{"compound": "3R-lithium titanium disulfide", "system": "Br incorporated on the S sublattice (BrS), 3.12% Br-doped", "method": "r2SCAN", "density of states within about 0.4 eV of the Fermi level [states/eV per atom]": 0.516}
{"compound": "Rh3Ni", "space_group": "Pm-3m", "system": "Pt incorporated on the Ni sublattice (PtNi), substituted fraction x = 1/8", "method": "r2SCAN", "density of states within about 0.4 eV of the Fermi level [states/eV per atom]": 1.123, "spin polarisation near the Fermi level [%]": -17.58, "largest spin moment on one atom [μB]": 1.029}
{"compound": "Sr2AgAl", "space_group": "P21/m", "method": "r²SCAN+D3(BJ)-ATM", "formation energy [eV per atom]": -0.21}
{"compound": "CdHg2Zn2S5", "space_group": "R3m", "method": "r2SCAN", "lattice constant a [Å]": 4.006, "lattice constant c [Å]": 50.06}
{"compound": "Co3CuAl4", "space_group": "P4/mmm", "system": "neutral Al vacancy (13-fold site), 32-atom cell", "method": "LAK", "density of states within about 0.4 eV of the Fermi level [states/eV per atom]": 0.333}
{"compound": "Hf4AlP", "space_group": "P4/mcc", "method": "PBEsol", "bulk modulus [GPa]": 137}
{"compound": "Zn3S2Se (10-10) surface", "space_group": "P31m", "system": "thickness t = 5.8 Å", "method": "HSE06", "ionization energy [eV]": 6.81}
{"compound": "Co4Ni3", "space_group": "P6_3/m", "method": "PET-OMat-S (machine-learned potential)", "lowest optical phonon at the zone centre (negative if imaginary) [cm⁻¹]": 153.3}
{"compound": "Sc4CoPd2Zn", "space_group": "R-3m", "method": "AM05", "remark": "doubtful: it includes the strain energy of another functional's geometry", "formation energy [eV per atom]": -0.60}
{"compound": "V3Ru4Zn", "space_group": "R-3m", "method": "r²SCAN+SOC", "density of states within about 0.2 eV of the Fermi level [states/eV per atom]": 0.657}
{"compound": "CaCr2O6", "space_group": "C2/m", "method": "r2SCAN", "largest spin moment on one atom [μB]": 1.081}
{"compound": "CsTlK2S2", "space_group": "Pmn2_1", "method": "SCAN", "hole mass (harmonic mean over directions) [m_e]": 1.238, "median energy of the optical transitions [eV]": 4.890}
{"compound": "SrTiN2", "system": "slab cut parallel to the (100) plane, thickness ≈ 10 Å, Ge substituted for the outermost Ti", "method": "HISS+SOC", "ionization energy [eV]": 4.74}
{"compound": "BiF2Cl", "system": "slab cut parallel to the (001) plane, thickness t ≈ 14 Å (ordered-cell indices)", "method": "PBEsol", "ionization energy [eV]": 7.94}
{"compound": "olivine-type cobalt(III) phosphate", "system": "As incorporated on the P sublattice (AsP), 12.5% As-doped", "method": "PBEsol", "remark": "not the ground state; doubtful: the moment doesn't fit the electron count, so bands are partly filled on this k-mesh", "net spin moment of the cell [μB]": 31.4, "largest spin moment on one atom [μB]": 2.876}
{"compound": "W3Cu2Al4", "space_group": "C2/m", "method": "SG4", "density of states within about 0.4 eV of the Fermi level [states/eV per atom]": 0.611}